Calculated properties

a collision-limit estimate on r²SCAN-D4//PBE0-D3(BJ) run on gas-phase reaction RhCl(cod) → Rh(cod) + Cl, cod: 1,5-cyclooctadiene (remark: not checked against measurements) finished: log10(k∞,max/s⁻¹) at 200 °C = -28.5, log10(k∞,max/s⁻¹) at 300 °C = -20.6, log10(k∞,max/s⁻¹) at 400 °C = -15.0
PBEsol + Landauer transport run on asymmetric 24.7° tilt grain boundary about [110], (-6 6 5)/(-7 7 1) in bcc Mo (remark: the same calculation in r2SCAN missed its lab check) finished: AR = 0.839 fΩ m², average electron reflection coefficient, incident from the (-6 6 5) grain = 51.5 %, average electron reflection coefficient, incident from the (-7 7 1) grain = 50.2 %, Landauer–Büttiker conductance per unit area = 0.6059 ×10¹⁵ S/m²
r²SCAN+rVV10 run on Ru(0001)-(2×2) with 0.25 ML of O in hcp sites, C atom (in C4F5; bonded to F and C, and to O of the surface) of reacted hexafluorobutadiene (split into F (on Ru) and C4F5 (on O and Ru)), adsorbate coverage of 0.99 per nm² (remark: other products may be lower) finished: C-F bond distance = 1.31 angstrom, C-C bond distance = 1.49 angstrom, adsorbate–substrate bond distance d(C–O) = 1.22 angstrom, height along the surface normal, measured from the adsorbate-free slab's topmost heavy atom = 1.5 angstrom
HSE06 + Boltzmann transport with a constant mean free path run on Ni2LaAsN [No. 63], crystal structure from r2SCAN, cell edges a, c, b in order of increasing length (remark: the same calculation in r2SCAN missed its lab check; a component's sign depends on the scattering that is assumed) finished: ordinary Hall coefficient R0 at 295 K in a weak field parallel to a (negative for electron-like carriers) = 4.08 ×10⁻¹⁰ m³/C, normal Hall coefficient at 295 K (low field along b, negative for n-type conduction) = 2.75 ×10⁻¹⁰ m³/C, ordinary weak-field Hall coefficient at 295 K with the field along the c axis (negative for electron-like carriers) = 2.42 ×10⁻¹⁰ m³/C, 295 K ordinary Hall coeff. (low field, avg. over directions, − for electrons, + for holes) = 3.08 ×10⁻¹⁰ m³/C
ωB97M-V//ωB97X-D3(BJ) run on gas-phase dissociation Pd(allyl)2⁺ → Pd(allyl) + allyl⁺ (remark: not checked against measurements) finished: fragmentation energy at 0 K = 3.53 eV
ωB97M-V//ωB97X-D3(BJ) run on gaseous HfOBr2, name: dibromooxohafnium finished: proportion of Hf 5d character in the extra electron's orbital in the optimised anion structure = 51 %, proportion of Hf 6s character in the extra electron's orbital in the optimised anion structure = 39 %, weight of the relaxed anion's excess-electron orbital outside the span of the occupied free-atom shells = 7 %, RMS orbital radius of the additional electron in the relaxed negative ion = 1.8 angstrom
HSE06 on r²SCAN geometries run on amorphous form of Ga2O3, O atom (bonded to 3 Ga; 1.52 Å from the defect) at interstitial H (charge +1; as a hydroxyl; nearest metals Ga at 2.2 Å, Ga at 2.3 Å, Ga at 2.6 Å, Ga at 2.9 Å and Ga at 2.9 Å) (remark: such values missed their lab check; a learned potential made the glass; includes a lasting rearrangement of the glass) finished: NQCC C_Q for ¹⁷O = 4.75 MHz
HSE06 on r²SCAN geometries run on indium gallium oxide (amorphous, 1 In per 1 Ga), Ga atom (bonded to 4 O at 1.80 to 1.88 Å), pristine, quenched model 4 (remark: such values missed their lab check; a learned potential made the glass) finished: gallium-71 quadrupolar coupling C_Q = 8.7 MHz